Calculated properties

Q: What does transition-state theory on optB88-vdW//r2SCAN+rVV10 give for tricarbonyl(1,3-cyclohexadiene)ruthenium adsorbed on a full inhibitor layer of ethanol (bound by EtOH → C2H5O* + ½ H2; 5.7 per nm²) on bare Ru(0001) slab (cell footprint 1.57 nm², gas pressure set to 10 Pa) (remark: not checked against measurements; it binds more strongly between the inhibitors; rates may be too high at low temperature; with estimated vibrations)?
A: The log10 of the equilibrium fractional coverage by the intact molecule, ignoring reactions (250 °C) is -9.1.

Task: estimate the transition-state theory on rev-vdW-DF2//r2SCAN+rVV10 result for bis(ethylcyclopentadienyl)ruthenium adsorbed on a full inhibitor layer of trimethoxy(propyl)silane (bound by Si(nPr)(OMe)3 + H* → SiC5H13O2* + CH4O; 2.8 per nm²), less one molecule per cell, on amorphous SiO2 with 4.1 OH per nm² (1.45 nm² cell, gas at 10 Pa) (remark: not checked against measurements; one patch of a glass that a learned potential made; the slab has a lower form; with estimated vibrations).
Answer: log10 of the equilibrium fractional coverage by the intact molecule, ignoring reactions (250 °C) -8.0

Q: What does transition-state theory on rev-vdW-DF2//r2SCAN+rVV10 give for WCl5 adsorbed on a full inhibitor layer of butanethiol (bound by BuSH → C4H9* + S* + ½ H2; 2.7 per nm²) on bare W(110) slab (cell footprint 1.48 nm², gas pressure set to 10 Pa) (remark: not checked against measurements; it binds more strongly between the inhibitors; the adsorbed precursor is ionized, so this holds only at about one per cell; with estimated vibrations)?
A: The log10 of the equilibrium fractional coverage by the intact molecule, ignoring reactions (400 °C) is -4.4.

Task: estimate the transition-state theory on optB88-vdW//r2SCAN+rVV10 result for (cyclopentadienyl)tris(dimethylamido)hafnium adsorbed on a full inhibitor layer of benzenethiol (bound by PhSH + NH2* → C6H5S* + NH3; 3.4 per nm²), less one molecule per cell, on amorphous Si3N4 film surface with NH2 and NH site densities of 4.3 and 4.3 nm⁻², respectively (cell footprint 1.16 nm², gas pressure set to 10 Pa) (remark: not checked against measurements; one patch of a glass that a learned potential made; the slab has a lower form; with estimated vibrations).
Answer: log10 of the equilibrium fractional coverage by the intact molecule, ignoring reactions (250 °C) -5.2

Q: What does transition-state theory on r2SCAN+rVV10 give for HfCl4 adsorbed on a full inhibitor layer of pyrrole (bound by pyrrole + OH* → C4H4N* + H2O; 3.3 per nm²) on non-crystalline HfO2 with 6.7 surface OH groups per square nanometer (cell footprint 1.19 nm², gas pressure set to 10 Pa) (remark: not checked against measurements; one patch of a glass that a learned potential made; with estimated vibrations)?
A: The log10 of the equilibrium fractional coverage by the intact molecule, ignoring reactions (250 °C) is -5.2.

Q: What does transition-state theory on rev-vdW-DF2//r2SCAN+rVV10 give for H2 adsorbed on a full inhibitor layer of butylphosphonic acid (bound by BuPO3H2 → PC4H10O3* + ½ H2; 5.4 per nm²) on bare Cu(111) slab (cell footprint 1.48 nm², gas pressure set to 10 Pa) (remark: r2SCAN+rVV10 missed its lab check on layers' densities and losses; includes a rearrangement of the surface)?
A: The log10 of the equilibrium fractional coverage by the intact molecule, ignoring reactions (250 °C) is -6.6.

Task: estimate the transition-state theory on r2SCAN+rVV10 result for bis(ethylbenzene)molybdenum adsorbed on a full inhibitor layer of (dimethylamino)trimethylsilane (bound by SiMe3(NMe2) → SiC5H14N* + ½ H2; 2.0 per nm²) on bare Mo(110) (1.54 nm² cell, gas at 10 Pa) (remark: not checked against measurements; a structure isn't fully relaxed; with estimated vibrations).
Answer: log10 of the equilibrium fractional coverage by the intact molecule, ignoring reactions (250 °C) -8.2

Task: estimate the transition-state theory on rev-vdW-DF2//r2SCAN+rVV10 result for (cyclopentadienyl)tris(dimethylamido)hafnium adsorbed on TiN(111), with a full layer of O in the places of the next N, and H on one O in three (0.93 nm² cell, gas at 10 Pa) (remark: not checked against measurements; crowded by its periodic images).
Answer: log10 of the equilibrium fractional coverage by the intact molecule, ignoring reactions (250 °C) -5.7